Computed values

[MACE-MPA-0 (machine-learned potential)] Al2Ga2P3Sb (Pm): elastic-constant Debye temperature TD = 374.8 K
[PET-OMat-S (machine-learned potential)] Ce2Ru3Pt3B4 (P6/mmm): average volume per atom = 13.9 Å³ per atom
[HSE06@PBE] Cd4SeTe3 (Cm), -1.2% biaxial strain in the (100) plane: calculated smallest direct gap = 1.121 eV
[r2SCAN] HfMo2Si2Zr (Pmc2_1), (001) biaxial strain, ε = +0.8%: average volume per atom = 16.8 Å³ per atom
[MACE-MPA-0 (machine-learned potential)] PtNi5 (P2/m), +0.75% uniaxial strain along [010]: strain-induced change in total energy = 0.510 meV per atom, applied uniaxial stress (σ > 0 for tension) = 1.805 GPa
[SevenNet-0 (machine-learned potential)] LaSn2NbO6 (P4/mmm): average volume per atom = 16.4 Å³ per atom
[BLYP] RuSi4W (C2/m): E_form = 0.07 eV/atom
[PBE+U] half-Heusler FeSbTa (F-43m): compression modulus = 177 GPa
[MACE-MPA-0 (machine-learned potential)] Zr3NbTi4Si8 (Pmm2), +1.6% biaxial strain in the (001) plane: strain-induced change in total energy = 6.748 meV per atom, average in-plane stress (tensile positive) = 3.991 GPa
[GW (G0W0 from PBE)] cubic LaAlO3 (Pm-3m), at 9 GPa: calculated Eg = 4.91 eV [experiment: LaAlO3 (perovskite, R-3c) at ambient pressure: band gap = 5.6 eV]
[PBE] FeH2Ti (Pmma): ρ = 5.631 g cm⁻³, mean distance to the closest neighbouring atom = 1.769 angstrom, unit-cell edge length a = 4.298 angstrom, b = 3.339 angstrom, c lattice constant = 4.345 angstrom, shortest interatomic distance involving Fe = 1.672 angstrom [experiment: FeH2Ti (phase not stated): density = 5.47 g/cm³]
[SCAN] 3R-MoSSe (R3m), +1% [11-20] uniaxial strain: calculated smallest direct gap = 1.715 eV
[PBEsol] Au5Na (P6/mmm) (remark: doubtful: it includes the strain energy of another functional's geometry): E_form = -0.15 eV/atom
[PET-OMat-S (machine-learned potential)] Mg2Pb (Fm-3m), -0.75% biaxial strain in the (001) plane: strain-induced change in total energy = 0.558 meV per atom, average in-plane stress (tensile positive) = -0.425 GPa
[PBE+U] GdMn4Zn8 (I4/mmm): average volume per atom = 15.8 Å³ per atom
[LDA] O2PbSn (P4mm): direction-averaged hole mass mh (harmonic mean) = 2.498 m0